First-principles data

DFT-r2SCAN predicts that monoclinic Cu₂CrTe₃ in C2/m, #12 has a bulk modulus of 42 GPa.
DFT-r2SCAN predicts that A15 Mo3Ge in Pm-3n has a bulk modulus of 253 GPa.
DFT-r2SCAN gives tetragonal BaZnPF in P4/nmm, #129 a bulk modulus of 60 GPa.
r2SCAN+U predicts that rhombohedral ZnMnTi₂O₆ in R3, #146 has a bulk modulus of 182 GPa.
DFT-r2SCAN predicts that hexagonal Ti₃Rh₂In₃ in P6̄2m, #189 has a bulk modulus of 136 GPa.
DFT-r2SCAN predicts that Cs2Li2SiO4 in P-1 has a bulk modulus of 44 GPa.
DFT-r2SCAN gives MnRh3 in Pm-3m a bulk modulus of 220 GPa.
r2SCAN+U predicts that orthorhombic FeTi₂O₅ in Cmcm, #63 has a bulk modulus of 185 GPa.
DFT-r2SCAN gives CaGeF6 in R-3 a bulk modulus of 12 GPa.
DFT-r2SCAN predicts that BaSr2(AsO4)2 in R-3m has a bulk modulus of 87 GPa.
r2SCAN+rVV10 predicts that tetragonal Hg₃BeS₄ in I4̄2m, #121 has a bulk modulus of 70 GPa.
DFT-r2SCAN predicts that trigonal YTiSbO₆ in P312, #149 has a bulk modulus of 162 GPa.